Simulation summary

With VASP (PBE+U), we obtain for carbon complexed with silicon in Al24Ga12N36 a defect level above the VBM of 0.7196 eV, an energy barrier for hole capture of 0.0380 eV, a temperature of the DLTS peak of 349 K and a radiative electron capture coefficient of 3.20 10⁻¹³ cm³/s. Calculations on the Sr-doped Ga19In17N36 layer with a thickness of 4 nm with HSE06 with charge correction, with the valence edge from PBE+U shifted to HSE06 yield a defect level above the VBM of 0.7970 eV. With HSE06 with charge correction, and PBE+U band edges corrected to HSE06, we obtain for the Mg dopant in Al12Ga24N36 a defect level above the VBM of 0.3995 eV. Calculations on calcium complexed with sulfur in Ga32In4N36 with VASP (HSE06 on PBE+U geometries) yield a defect level above the VBM of 0.5239 eV, an energy barrier for hole capture of 0.0174 eV, a common logarithm of the hole capture coefficient Ch of -7.03 cm³/s and an emission energy of 1.90 eV. With HSE06 with charge correction, and PBE+U band edges corrected to HSE06, we obtain for the Mg dopant in Al6Ga30N36 a defect level above the VBM of 0.4218 eV and an emission energy of 2.87 eV. With VASP (PBE+U), we obtain for calcium complexed with oxygen in Al9Ga27N36 a defect level above the VBM of 0.4069 eV, a common logarithm of the hole capture coefficient Ch of -6.75 cm³/s and a radiative electron capture coefficient of 1.80 10⁻¹³ cm³/s. Calculations on the Sr dopant in Al4Ga26In6N36 with VASP (PBE+U) yield a defect level above the VBM of 0.8586 eV, an energy barrier for hole capture of 0.0852 eV, a common logarithm of the hole capture coefficient Ch of -7.38 cm³/s and a radiative electron capture coefficient of 0.0500 10⁻¹³ cm³/s. With VASP (PBE+U), we obtain for the C-doped Ga17In19N36 layer with a thickness of 10 nm a defect level above the VBM of 0.7935 eV, a log10 SRH carrier lifetime of -6.72 s and a log10 of the internal quantum efficiency (IQE) at 10 A/cm² of 1.77 %.